First-principles data

Q: What does linear response in r²SCAN give for Pd6PH2 in P2221?
A: The electron-phonon coupling λ is 0.33.

Q: What does r²SCAN+rVV10 give for YAlS3 in Ama2?
A: The volume is 25.3 Å³ per atom.